Computed values

r2SCAN+rVV10 run on La3Se2S (space group P-3m1) finished: La 5d contribution to N(E_F) in states per eV per La atom = 0.85, La 4f contribution to N(E_F) in states per eV per La atom = 0.22, Se 4p contribution to N(E_F) in states per eV per Se atom = 0.069, S 3p contribution to N(E_F) in states per eV per S atom = 0.062